First-principles data

Cu2S (F-43m), on the lattice of Cu2Se by r²SCAN (remark: doubtful) => density of states within about 0.2 eV of the Fermi level 0.073 states/eV per atom
HfNiGeSi (Pmn21) by r²SCAN => density of states within about 0.2 eV of the Fermi level 0.294 states/eV per atom
Hf2PtNiSi4 (Pm) by SCAN => density of states within about 0.2 eV of the Fermi level 0.298 states/eV per atom
KLaHfBiO6 (F-43m) by PBE+U => density of states within about 0.2 eV of the Fermi level 0.223 states/eV per atom